{"compound": "GeSb2S4", "space_group": "No. 166", "method": "DFT-r2SCAN", "mean atomic volume [Å3/atom]": 23}
{"compound": "potassium triselenide (K2Se3)", "space_group": "No. 36", "system": "biaxial ε∥ = -3%, (010) plane", "method": "HSE06@PBE", "calculated Eg (direct) [eV]": 1.394}
{"compound": "GeBiSbS4", "system": "sheet", "method": "DFT-PBE", "E_vac − E_VBM [eV]": 5.9}
{"compound": "ε-iron", "system": "biaxial ε∥ = +1.5%, (0001) plane", "method": "MEAM (force field)", "energy relative to the unstrained structure [meV/atom]": 4.385, "average of the two in-plane principal stresses (tension taken as positive) [GPa]": 3.813}
{"compound": "Li2Sn2O5 (lithium tin oxide)", "space_group": "No. 37", "system": "ε_[010] = +1%, uniaxial", "method": "PBE+D3(BJ)", "hole effective mass mh* harmonically averaged over directions [m0]": 3.304}
{"compound": "InGa3N3Sb", "space_group": "P3m1", "system": "-0.8% biaxial strain in the (0001) plane", "method": "DFT (LDA)", "mean atomic volume [Å3/atom]": 15}
{"compound": "ScPb2TaO6 (scandium lead tantalum oxide)", "space_group": "No. 25", "method": "DFT-PBEsol", "lattice parameter along the a axis [Å]": 4.012, "lattice parameter b [Å]": 8.116, "unit cell dimension c [Å]": 4.168, "D_calc [g/cm3]": 9.009, "mean distance to the closest neighbouring atom [Å]": 2.049}
{"compound": "Ca2BiTaO6 (calcium bismuth tantalum oxide)", "space_group": "No. 87", "method": "DFT (LDA)", "heat of formation [eV/atom]": -2.8}
{"compound": "trigonal selenium", "system": "external pressure of 6 GPa", "method": "PBE+D3(BJ)", "lattice parameter along the a axis [Å]": 3.766, "unit cell dimension c [Å]": 5.157, "D_calc [g/cm3]": 6.209, "mean distance to the closest neighbouring atom [Å]": 2.471, "shortest Se–neighbor distance in the first coordination shell [Å]": 2.471, "maximum distance from Se to its first-shell neighbors [Å]": 2.471, "measured": "Se (gray, P3121) at ambient pressure: a = 4.36, c = 4.95 Å (298 K); Se (hexagonal-rhombohedral (grey, metallic), P3121) at ambient pressure: density 4.82 g/cm³"}
{"compound": "intermetallic Ti2GaAl", "space_group": "No. 65", "system": "ε_[010] = -0.75%, uniaxial", "method": "DFT-PBE", "maximum distance from Al to its first-shell neighbors [Å]": 2.830, "average transverse strain [%]": 0.246}
{"compound": "intermetallic Mo9PtNiCu", "space_group": "No. 99", "system": "biaxial ε∥ = +2.4%, (001) plane", "method": "DFT-PBEsol", "mean density of states in a window of roughly ±0.4 eV centred on EF [states/eV per atom]": 0.809, "energy relative to the unstrained structure [meV/atom]": 8.498, "average of the two in-plane principal stresses (tension taken as positive) [GPa]": 3.653}
{"compound": "Cs2AgAuI3Cl3", "space_group": "No. 38", "system": "Amm2 ordered phase, 67% dissimilar pairs", "method": "r2SCAN0", "calculated energy gap [eV]": 1.9}
{"compound": "intermetallic TaNbRe2", "space_group": "No. 10", "method": "PET-MAD-S 1.6 (machine-learned potential)", "remark": "without LO-TO splitting", "highest Γ-point phonon frequency [1/cm]": 221}
{"compound": "Sc3In2N5 (scandium indium nitride)", "space_group": "No. 139", "system": "biaxial ε∥ = +0.5%, (001) plane", "method": "RPBE", "calculated Eg (direct) [eV]": 0.479}
{"compound": "indium monotelluride (InTe)", "space_group": "No. 225", "system": "uniaxially strained by -3% along [001], zero transverse strain", "method": "PET-OMat-S (machine-learned potential)", "remark": "without LO-TO splitting", "highest Γ-point phonon frequency [1/cm]": 103}
{"compound": "SrCaCu2O4", "space_group": "I4/mmm", "system": "+1% biaxial strain in the (001) plane", "method": "CHGNet 0.3.0 (machine-learned potential)", "mean atomic volume [Å3/atom]": 13}
{"compound": "EuMnCoAs2 (europium manganese cobalt arsenide)", "space_group": "No. 119", "method": "DFT-PBEsol", "mean atomic volume [Å3/atom]": 16}
{"compound": "InGaAlP3", "space_group": "Cm", "system": "at 2 GPa", "method": "DFT-PBE", "electron effective mass m* [m0]": 0.36}
{"compound": "GaAlAs2", "space_group": "Cm", "system": "+0.75% uniaxial strain along [100]", "method": "DFT-PBEsol", "energy relative to the unstrained structure [meV/atom]": 0.478, "tension-positive uniaxial stress [GPa]": 0.925}
{"compound": "ZnCNi3", "space_group": "Pm-3m", "system": "+3% biaxial strain in the (001) plane", "method": "LDA (VWN)", "mean density of states in a window of roughly ±0.2 eV centred on EF [states/eV per atom]": 0.831}
{"compound": "ScBa2NbO6 (scandium barium niobium oxide)", "space_group": "No. 123", "method": "DFT-PBEsol", "remark": "doubtful", "electron effective mass m* [m0]": 0.43}
{"compound": "Rb2ClBr", "space_group": "No. 123", "method": "DFT-PBE", "remark": "without LO-TO splitting", "highest Γ-point phonon frequency [1/cm]": 120}
{"compound": "ScIn3O6", "space_group": "P-3m1", "system": "+1.6% uniaxial strain along [11-20]", "method": "SevenNet-0+D3(BJ) (machine-learned potential)", "energy relative to the unstrained structure [meV/atom]": 1.192, "tension-positive uniaxial stress [GPa]": 1.777}
{"compound": "Ti3MoSi3Ge", "space_group": "Pmm2", "method": "DFT (LDA)", "calculated energy gap [eV]": 0.0}